Simulation summary

Formula	System	Method	Closest Hf···N contact, Hf of the molecule to N of an inhibitor [Å]	h(Hf) of the precursor above the uppermost heavy atom of the unperturbed layer [Å]	q_Bader of the adsorbed molecule [e]
clean Cu(111)	tetrakis(dimethylamido)hafnium adsorbed on a full inhibitor layer of 1,2,4-triazole (bound by triazole → C2H2N3* + ½ H2; 5.4 per nm²), 1.48 nm² supercell	r²SCAN+rVV10	2.33	1.9	0.81